Ti2V2AlC3 MAX phase by r²SCAN -> shear modulus 164 GPa, Young's modulus 390 GPa
Zr2TiS3Cl3 (P2/c) by r2SCAN+rVV10 -> shear modulus 27 GPa, Young's modulus 65 GPa
CrN2H2 (P6_3/mmc) by r2SCAN+rVV10 -> shear modulus 60 GPa, Young's modulus 144 GPa
BeGaNS (R3m) by r²SCAN -> shear modulus 89 GPa, Young's modulus 221 GPa
LaBe2B3O8 (Cc) by r2SCAN+rVV10 -> shear modulus 124 GPa, Young's modulus 306 GPa
SrCu10O6 (C2) by r2SCAN+U -> shear modulus 10 GPa, Young's modulus 30 GPa
MoGaSi (Fdd2) by r²SCAN -> shear modulus 118 GPa, Young's modulus 293 GPa
YIrH6 (F-43m) by r²SCAN -> shear modulus 31 GPa, Young's modulus 81 GPa
RbCl (P6_3/mmc) by r²SCAN -> shear modulus 8 GPa, Young's modulus 20 GPa; vs experiment: RbCl (NaCl structure, Fm-3m): Young's modulus = 19.73 GPa (polycrystal, 298 K, Voigt-Reuss-Hill average of single-crystal constants, from single-crystal elastic constants); RbCl (rock salt, Fm-3m): shear modulus = 7.69 GPa (300 K, Hill average of single-crystal elastic constants, resonance)
LiTi3N4 (Cmmm) by r²SCAN -> shear modulus 192 GPa, Young's modulus 457 GPa
Hf3B2C2 (R-3m) by r²SCAN -> shear modulus 211 GPa, Young's modulus 492 GPa
CdAs2 (C222_1) by r²SCAN -> shear modulus 22 GPa, Young's modulus 56 GPa
YScO3 (Pnma) by r²SCAN -> shear modulus 89 GPa, Young's modulus 230 GPa
KCaWReO8 (P2/c) by r²SCAN -> shear modulus 24 GPa, Young's modulus 61 GPa
Sc7As3Se6 (P4/mmm) by r²SCAN -> shear modulus 49 GPa, Young's modulus 122 GPa
Mg4In (I4/m) by r²SCAN -> shear modulus 21 GPa, Young's modulus 55 GPa